| Formula | Symmetry | Method | States at the Fermi level [per eV per atom] |
|---|---|---|---|
| ZrReSi | P-62m, hexagonal | r2SCAN | 0.24 |
| Ru2ZrGa | P4/mmm, tetragonal | r2SCAN | 0.47 |
| MgTi2Mo | P4/mmm | r2SCAN | 0.88 |
| Ti2Ni-type Mg2Pd | - | r2SCAN | 0.36 |
| Ca4NiSn8 | Pmm2 | r2SCAN | 0.49 |
| NiTi2Te4 | C2/m, monoclinic | r2SCAN | 0.47 |
| Ta2Pd9Al | P4/mmm, tetragonal | r2SCAN | 0.63 |
| AuGaSn | P-1, triclinic | r2SCAN | 0.31 |
| Hf2Pd3Cu2 | C2/m, monoclinic | r2SCAN | 0.36 |
| Cr2C | Pnma, orthorhombic | r2SCAN | 0.68 |
| Ti2Ni3CuAl2 | P3m1, trigonal | r2SCAN | 0.37 |
| HoCuGe | P63mc, hexagonal | r2SCAN | 0.13 |
| La3Y2Co2 | C2/m, monoclinic | r2SCAN | 1.02 |
| LaCuGa3 | I4mm, tetragonal | r2SCAN | 0.31 |
| W3B | Cmcm | r2SCAN | 0.49 |
| NbAuZn4 | P6/mmm, hexagonal | r2SCAN | 0.35 |
| Mg5Ag2In | I4/mcm, tetragonal | r2SCAN | 0.26 |
| SrIrZn2 | R3m | r2SCAN | 0.46 |
| YScPd6 | P4/mmm, tetragonal | r2SCAN | 0.47 |
| SrSi2 | P4332 | r2SCAN | 0.11 |
| FeCo6Ga5 | Cmmm, orthorhombic | r2SCAN | 0.31 |
| Mn2VSe6 | C2/m, monoclinic | r2SCAN+rVV10 | 0.34 |
| MnVTe4 | P2/m, monoclinic | r2SCAN+rVV10 | 0.34 |
| BaCuGaGe2 | I-4m2, tetragonal | r2SCAN | 0.18 |